Compound	Space group	System	Functional	Remark	Result
Si2H6 adsorbed on Co/Si-terminated CoSi(100) precovered with 13.7 Si per nm²	-	1.17 nm² cell	RPBE//rev-vdW-DF2	the same calculation in rev-vdW-DF2 missed its lab check on clean surfaces; an adsorbed state may be short-lived; it may split as it lands; it binds differently on the clean surface	ΔΔE_ads vs. clean surface (positive = weaker binding) 1.56 eV
hydroxylated α-Al$_{2}$O$_{3}$(0001) (15.3 bridging OH/nm²)	-	band of the symmetric C-H stretch of CH3 bonded to Si (3 modes per cell) at the reacting site before the step O-SiMe3* + ZnEt2 → O-ZnEt* + SiMe3Et (earlier: SiMe3(NMe2) binds at O-H and loses NMe2 as HNMe2), 1.4 nm² cell	rev-vdW-DF2	-	average interatomic distance in the bonds that stretch 1.104 Å
the reaction Si2Cl6* → 2 SiCl3* on Si-terminated tetragonal MoSi2(112) precovered with 2.4 (CH3)3CN per nm²	-	1.65 nm² cell	optB88-vdW//rev-vdW-DF2	the same calculation in rev-vdW-DF2 missed its lab check on clean surfaces' barriers; only an estimate, as no saddle converged	barrier height from the adsorbed reactant to the transition state 1.38 eV; transition-state energy referenced to the vapor-phase reactant 0.65 eV
trigonal Ta$_{2}$C (tantalum hemicarbide)	P$\bar{3}$m1	Au diffusion via vacancies, on Ta's site, paired with a vacancy of Ta	optB86b-vdW on r²SCAN geometries	not checked against measurements; activation energies built on it missed their lab check	migration barrier within the (001) plane 2.92 eV; upper bound on the migration barrier for three-dimensional diffusion 4.85 eV; E$_{saddle}$,max (solute hops) − E$_{min}$ (solute–vacancy pair) 2.08 eV